Computed values

Cs2Sb2STe3 in P1 by PET-MAD-S 1.6 (machine-learned potential) → ΔEf -0.70 eV per atom
Ga2AsSb in Pmn21, No. 31 by PET-MAD-S 1.6 (machine-learned potential) → ΔEf -0.32 eV per atom
SnGe3Si6 in Imm2 by BEEF-vdW (remark: without LO-TO splitting) → maximum zone-center phonon frequency (no LO-TO splitting) 467 cm⁻¹
ZrS in P-62m, No. 189 by SevenNet-0 (machine-learned potential) → ΔEf -1.12 eV per atom
AgGeP in R3m, No. 160, same cell size and shape as NaGeP by DFT-r2SCAN → near-Fermi-level density of states (DOS, window half-width ≈ 0.2 eV) 0.226 states/eV per atom, mean Fermi speed 4.566 10⁵ m/s
MgCdO2 in R-3m, No. 166, +1.6% equibiaxial strain in (0001) by DFT-r2SCAN → a-axis length 3.190 Å, c lattice constant 15.58 Å, density 6.119 g/cm^3, average nearest-neighbor distance 2.210 Å, smallest first-neighbour distance of cadmium 2.354 Å, maximum first-shell Cd–neighbour separation r_max 2.354 Å
CdMgS2 in Pmn21, No. 31, uniaxially strained by -1.2% along [001] by r²SCAN+D3(BJ)-ATM → minimum optical phonon frequency ω_min at the Γ point (imaginary modes negative) 50.12 cm⁻¹, mean electronic dielectric constant ε∞ 4.517, polarization-averaged long-wavelength refractive index 2.125
Ba2Sr2AsSbI2 in P2/m, No. 10 by DFT-PBEsol → calculated lowest direct band-gap energy E_dir 0.817 eV
Hf2TaC3 in P-3m1 by DFT-r2SCAN → near-Fermi-level density of states (DOS, window half-width ≈ 0.2 eV) 0.211 states/eV per atom, modulus of rigidity (Hill average) 219.0 GPa, polycrystalline Young's modulus (Hill) 522.1 GPa, stiffness matrix element C11 568.0 GPa, stiffness matrix element C12 134.7 GPa, stiffness matrix element C13 144.4 GPa
Re2As3P5 in P1, No. 1 by DFT-PBEsol → calculated E_gap 0.00 eV
ZnZrO3 in R-3, No. 148 by rigid-ion Morse (force field) → modulus of rigidity (Hill average) 48.01 GPa, polycrystalline Young's modulus (Hill) 130.0 GPa, stiffness matrix element C11 283.7 GPa, stiffness matrix element C12 117.8 GPa, stiffness matrix element C13 84.32 GPa, stiffness matrix element C33 214.6 GPa
Ta4Pd5Pt in Cmmm, No. 65 by PET-OMat-S (machine-learned potential) → minimum optical phonon frequency ω_min at the Γ point (imaginary modes negative) 75.05 cm⁻¹